First-principles data

DFT (PBEsol) run on SnIn2Te4, sheet, on the lattice of SnSc2Te4 finished: density of states within about 0.2 eV of the Fermi energy = 0.263 states/eV per atom
DFT (PBE) run on SrTiGa4 (#191) finished: density of states within about 0.2 eV of the Fermi energy = 0.670 states/eV per atom
DFT-LDA run on W3Ge2Si4 (#8) finished: density of states within about 0.2 eV of the Fermi energy = 0.132 states/eV per atom
DFT (PBE) run on NaLaRu2O6 (#123) finished: density of states within about 0.2 eV of the Fermi energy = 0.690 states/eV per atom, spin polarisation of the electronic states near the Fermi level = 13.38 %, maximum site-projected spin moment = 0.291 μ_B